compound; symmetry; functional; optical dielectric constant (real part, 633 nm); dielectric loss factor ε″ at 633 nm wavelength
tetragonal Co3NiAl4; P4/mmm, no. 123; DFT (r2SCAN); 0.00; 14